Calculated properties

With GGA-PBEsol, we obtain for Ba<sub>4</sub>Sb<sub>3</sub>AsO<sub>14</sub> [C2/m, #12] (remark: doubtful: the cell and its end members may not have kept one structure) an enthalpy of mixing ΔH<sub>mix</sub> from the Imma end members Ba<sub>2</sub>Sb<sub>2</sub>O<sub>7</sub> and Ba<sub>2</sub>As<sub>2</sub>O<sub>7</sub> of -7.265 meV/atom.
With DFT-LDA, we obtain for SnSc<sub>2</sub>C [R-3m, #166] (remark: doubtful: it includes the strain energy of another functional's geometry) a formation energy per atom of -0.74 eV per atom.
Calculations on Al<sub>3</sub>InAs<sub>3</sub>N [Pm, #6] with PET-MAD-S 1.6 (machine-learned potential) yield a formation energy per atom of -0.47 eV per atom.
With AM05, we obtain for Ga<sub>3</sub>CdBa [I-4m2, #119] a theoretical energy band gap of 0.00 eV.